Computed values

With r2SCAN, we obtain for Ac6IrO12 in R-3, #148 a modulus of rigidity of 45 GPa and a tensile modulus of 120 GPa. With r2SCAN+rVV10, we obtain for hcp Mg a modulus of rigidity of 22 GPa and a tensile modulus of 56 GPa. Experimentally, it has a shear modulus of 17.2 GPa (293 K) and a Young's modulus of 45 GPa (hexagonal). Calculations on LiMgAg3 in P4/mmm, #123 with r2SCAN yield a modulus of rigidity of 17 GPa and a tensile modulus of 48 GPa. With r2SCAN, we obtain for Nb2MoGaC2 in P63/mmc, #194 a modulus of rigidity of 125 GPa and a tensile modulus of 314 GPa. With r2SCAN, we obtain for TiReSi in P-62m a modulus of rigidity of 143 GPa and a tensile modulus of 357 GPa. Calculations on Tl2(SeO3)3 in P21/c, #14 with r2SCAN yield a modulus of rigidity of 13 GPa and a tensile modulus of 31 GPa. Calculations on LuScRu2 in Fm-3m, #225 with r2SCAN yield a modulus of rigidity of 57 GPa and a tensile modulus of 152 GPa. Calculations on SbAsSe3 in Pnma, #62 with r2SCAN+D4 yield a modulus of rigidity of 16 GPa and a tensile modulus of 40 GPa. With r2SCAN, we obtain for Ba3AlP3 in Cmce, #64 a modulus of rigidity of 20 GPa and a tensile modulus of 53 GPa. Calculations on Mg3Al4Mo(HPO4)4(PO4)4·8H2O in P1 with r2SCAN yield a modulus of rigidity of 30 GPa and a tensile modulus of 72 GPa. With r2SCAN, we obtain for Zr26FeP27 in Fm-3m, #225 a modulus of rigidity of 81 GPa and a tensile modulus of 203 GPa. Calculations on Ni3Zn in P63/mmc, #194 with r2SCAN yield a modulus of rigidity of 72 GPa and a tensile modulus of 192 GPa. Calculations on MgZn4Te5 in P3m1, #156 with r2SCAN+rVV10 yield a modulus of rigidity of 21 GPa and a tensile modulus of 55 GPa. With r2SCAN, we obtain for Mg2CuAg in P4/mmm, #123 a modulus of rigidity of 37 GPa and a tensile modulus of 94 GPa. With r2SCAN, we obtain for Hf2TaMn3 in P63/mmc, #194 a modulus of rigidity of 72 GPa and a tensile modulus of 177 GPa. With r2SCAN, we obtain for RaGd2O4 in Pnma a modulus of rigidity of 56 GPa and a tensile modulus of 145 GPa. With r2SCAN, we obtain for LiTi2Al3 in P4/mmm a modulus of rigidity of 57 GPa and a tensile modulus of 137 GPa. Calculations on Rb2ZrBr6 in Fm-3m, #225 with r2SCAN+rVV10 yield a modulus of rigidity of 9 GPa and a tensile modulus of 23 GPa. Calculations on La2O in P4/mmm, #123 with r2SCAN+rVV10 yield a modulus of rigidity of 32 GPa and a tensile modulus of 84 GPa. Calculations on MgBeSn2As4 in I-42m with r2SCAN+rVV10 yield a modulus of rigidity of 34 GPa and a tensile modulus of 86 GPa. With r2SCAN, we obtain for Li3Ni2In3 in R3m, #160 a modulus of rigidity of 37 GPa and a tensile modulus of 95 GPa. With r2SCAN+rVV10, we obtain for Na3TlAg2O6 in C2/m a modulus of rigidity of 38 GPa and a tensile modulus of 99 GPa. With r2SCAN, we obtain for SrRh4Ge6 in I-42m, #121 a modulus of rigidity of 60 GPa and a tensile modulus of 156 GPa. With r2SCAN, we obtain for Be15NiO16 in P1 a modulus of rigidity of 124 GPa and a tensile modulus of 312 GPa.